Computed values

compound, symmetry, functional, remark, ΔE vs. I4/mmm order [meV/atom]
Sn2CdS3, Cmmm, LDA, doubtful: it includes the strain energy of another functional's geometry, 0.754